Computed values

crystal  symmetry  case  method  remark  result
dissociative electron attachment to gas-phase ScCl3(PH3) producing ScCl3⁻ and PH3  -  -  CCSD(T)//ωB97X-D3(BJ)  not checked against measurements  thermochemical threshold energy at 0 K -0.79 eV
InGaZnO4 (amorphous, quench rate = 3 K/ps)  -  interstitial H (charge -1)  r2SCAN  not checked against measurements; a learned potential made the glass; without the cell's charged background, about 0.2 eV higher per unit of positive charge; with the core hole its sign may differ; most sites include a lasting rearrangement of the glass; most sites probably have a lower form  initial-state O 1s binding-energy shift (averaged over the O within 4 Å of the defect, relative to the same atoms without it, mean over 28 sites) -0.08 eV; initial-state O 1s binding-energy shift (averaged over the O within 4 Å of the defect, relative to the same atoms without it, lowest of 28 sites) -0.27 eV; initial-state O 1s binding-energy shift (averaged over the O within 4 Å of the defect, relative to the same atoms without it, highest of 28 sites) 0.15 eV
zinc-blende SZn  -  H_i-Cl_S pair, most stable geometry for each charge state  DD-r²SCAN  not checked against measurements  relaxation volume (charge 0) 8.6 Å³; slope of the formation energy with tensile biaxial strain in the (001) plane (charge 0, minimum over orientations) -58 meV/%; slope of the formation energy with tensile biaxial strain in the (001) plane (charge 0, maximum over orientations) 14 meV/%; slope of the formation energy with tensile strain under uniaxial stress along [110] (charge 0, minimum over orientations) -30 meV/%; slope of the formation energy with tensile strain under uniaxial stress along [110] (charge 0, maximum over orientations) 39 meV/%
V_O at the 180° (110) domain wall in orthorhombic Pca2_1 Hf0.5Zr0.5O2  -  with the tetragonal pattern reversed and the polar layers in register, cations ordered in planes that alternate along c, charge 0, defect at (0.25, 0.75, 0.25) of the non-polar parent's cell, 3-fold O site, one defect per 74 Å² of wall, wall moving with oxygen crossing the cation plane  r²SCAN on r²SCAN+rVV10 geometries  not checked against measurements; depends on the cell's width  barrier for the wall to step through the defect (easier direction) 0.229 eV; barrier for the wall to step through the defect (harder direction) 0.481 eV; highest overall climb for the wall to pass the defect (easier direction) 0.566 eV; highest overall climb for the wall to pass the defect (harder direction) 0.579 eV; barrier for the same area of wall without the defect 0.262 eV
Al-terminated θ-CuAl2(110) / 7 atomic planes of N-terminated rock-salt TaN(111) / Al-terminated θ-CuAl2(110) junction  -  layers named in order from the bottom, domain matching 3:7:3 in surface cells, strain within 2.1%, close-packed rows offset in azimuth by 17° then 17° relative to the preceding layer  r²SCAN + Landauer transport  this method missed its lab check on sharp joins of pure metals; an idealized interface; may not be converged  specific resistance 8.35 fΩ m²; mean electron reflection probability 88.2 %; Landauer conductance per area 0.1057 ×10¹⁵ S/m²
RuCp2 adsorbed on β-Si3N4(0001) with 6.0 NH2 and 6.0 NH per nm²  -  0.67 intact molecules per nm²  RPBE-D3//r²SCAN+rVV10  not checked against measurements  adsorption energy (negative if bound) -0.57 eV
Hf0.5Zr0.5O2 in space group Pca2₁ (No. 29)  -  (111) film, ε_xx = ε_yy = 0%, single SQS cell (Hf16Zr16O64)  r²SCAN+rVV10  -  mean Bader charge of Hf 2.73 e; mean Bader charge of Zr 2.69 e; mean Bader charge of O -1.36 e
α-Al2O3  R-3c  interstitial Cu, charge 0, spin 1/2, about C1 symmetry, nucleus: O with 4 Al at 1.85 to 2.02 Å, 1.85 Å from the atom with the most spin  PBEsol on HSE06 geometries  this charge is never the stable one  isotropic ¹⁷O hyperfine coupling a -32.2 MHz; axial ¹⁷O hyperfine coupling b (A∥ = a + 2b) -1.46 MHz; quadrupole coupling eQVzz/h of ¹⁷O 2.32 MHz; net spin on the atom (in its Voronoi cell) 0.013 electrons